DFT results

HSE06 hybrid DFT gives a (110)-oriented VPdAu surface (I4mm, no. 107) (slab thickness = 13.6 Å) a magnetization M of 0.88 μB per atom.

optB88-vdW gives a free-standing 2D crystal of LiH2N (C2/c, no. 15) (1 ML) an electron affinity χ of 1.25 eV.

PBEsol+SOC gives Ni6Sb (P4/mmm) a near-Fermi-level density of states (DOS, window half-width ≈ 0.4 eV) of 1.368 states/eV per atom, a highest spin magnetic moment among all atomic sites of 0.573 μB and a largest orbital moment magnitude on any atom of 0.040 μB.

r2SCAN meta-GGA predicts that a (001)-oriented HfTiAuN surface (Cmcm, no. 63) (slab thickness = 6.4 Å) has a near-Fermi-level density of states (DOS, window half-width ≈ 0.2 eV) of 0.571 states/eV per atom.

N12 predicts that Pd substituting for In in rock-salt InP (Fm-3m) (1 in 16) has a near-Fermi-level density of states (DOS, window half-width ≈ 0.4 eV) of 0.419 states/eV per atom.

HSE06 hybrid DFT gives a (11-20)-oriented CaLaPTe surface (R3m, no. 160) (slab thickness = 15.1 Å) a computed band gap of 1.32 eV.

HSE06 hybrid DFT gives a (10-11)-oriented film of RhPt (~9 Å thick ({533} of the parent cubic lattice), outermost Pt replaced by Ni) a magnetization M of 1.07 μB per atom.

r2SCAN+D4 gives a neutral Li vacancy in CsLiMgS2 (I-4m2, no. 119) (calculated in a cell of 25 atoms) a M_tot per cell of 1 μB and a highest spin magnetic moment among all atomic sites of 0.149 μB.

r2SCAN+SOC predicts that the (010) surface of Ba2GeBi2 (C2/m) (9.2 Å film) (remark: doubtful: it includes the strain energy of another functional's geometry) has a surface energy γ of 0.49 J/m2.

HISS gives LiBeN (P2_1/c, no. 14) a computed band gap of 4.56 eV.

HISS+SOC gives Y at the vanadium position in tetragonal scheelite BiVO4 (12.5% Y-doped) a computed largest spacing between adjacent energy levels near the Fermi level of 3.284 eV and a computed E_gap (HOMO-LUMO) of 3.284 eV.

HSE06 hybrid DFT predicts that the (100) surface of CuNiO2 (C2/m) (9.7 Å film) (remark: doubtful: this k-mesh is coarse for a metal) has an electron affinity χ of 3.23 eV.

HSE12s predicts that a (010)-oriented GaAl2As2Sb surface (Imm2, no. 44) (slab thickness = 18.5 Å) has a computed band gap of 1.17 eV.

r2SCAN meta-GGA predicts that MgCdZr6 (Cmmm, no. 65) has a bulk modulus K of 89 GPa.

HSE06 hybrid DFT predicts that Sn2MnTe4 (C2/m, no. 12) has a near-Fermi-level density of states (DOS, window half-width ≈ 0.2 eV) of 0.287 states/eV per atom, a spin polarization around the Fermi energy of 2.26 % and a highest spin magnetic moment among all atomic sites of 4.306 μB.

HSE06 hybrid DFT predicts that neutral Zr on the Cu site in ZrRhCuSi2 (I-4m2, no. 119) (relative to the pure elements, supercell of 25 atoms) (remark: doubtful: it includes the strain energy of another functional's geometry) has a formation energy of 0.11 eV.